Crystal, Functional, Remark, Closest Rh separation at the energetically most favourable adsorption site [Å], Height above the topmost atom of the clean surface at the most stable adsorption site [Å], Bader charge q in the most favorable site [e], Hirshfeld spin moment (absolute value) of the adsorbed atom at its global-minimum adsorption site [μB]
Au adatom on Rh(100), r²SCAN+rVV10, the program warned about an electronic state, 2.69, 1.88, -0.22, 0.00